* Ra2CrPaO6 (Fm-3m): r2SCAN+U n(O 2p) per atom summed over filled states 4.9, O 2p-band center vs. VBM (occupied states) -2.45 eV